Computed values

- tetragonal Ba₂O₆PbSn [P4/mmm, no. 123]: DFT (PBEsol) formation energy -2.02 eV per atom
- trigonal HgO₂Zn [P3m1, no. 156]: rev-vdW-DF2 (remark: doubtful: it includes the strain energy of another functional's geometry) formation energy -0.87 eV per atom
- trigonal BrCd₂Cl₃ [P3m1, no. 156]: PBE+D3(BJ) formation energy -1.17 eV per atom
- ErSmFe17 [R3m]: DFT (PBE) formation energy 0.00 eV per atom
- tetragonal BiKO₆Sn₂ [P4/mmm, no. 123]: r2SCAN meta-GGA formation energy -1.68 eV per atom
- CoCuNiSn [F-43m]: r2SCAN+rVV10 (remark: doubtful: it includes the strain energy of another functional's geometry) formation energy 0.09 eV per atom
- monoclinic Fe₅P₄Ti₃ [Pm, no. 6]: DFT (PBE) formation energy -0.93 eV per atom
- orthorhombic C₄FeHo₂ [Ibam, no. 72]: DFT (PBE) formation energy -0.31 eV per atom
- monoclinic Al₃O₆Sc [Cm, no. 8]: DFT (PBE) formation energy -3.04 eV per atom
- TiSiO4 [P-3m1]: DFT (PBEsol) formation energy -2.90 eV per atom
- tetragonal K₂Mn₄O₇Zn₂ [P4₂/mnm, no. 136]: PBE+U formation energy -1.81 eV per atom
- trigonal Cu₃MgO₄ [P3m1, no. 156]: r2SCAN meta-GGA formation energy -1.12 eV per atom
- tetragonal O₈SSc₈Te₃ [P4/mmm, no. 123]: DFT (PBEsol) formation energy -2.86 eV per atom
- trigonal AlGaInP₃ [P3m1, no. 156], ordered P3m1 structure with 50% unlike-atom pairs: PW91 (remark: doubtful: it includes the strain energy of another functional's geometry) formation energy -0.42 eV per atom
- rhombohedral As₂BaCo₂O₈ [R3̄, no. 148]: PBE+U formation energy -1.98 eV per atom
- tetragonal BaH₄Sr [P4/mmm, no. 123]: DFT (PBE) formation energy -0.50 eV per atom